PBE gives TlAgSe2 (space group P-31m) a formation energy per atom of 0.07 eV per atom.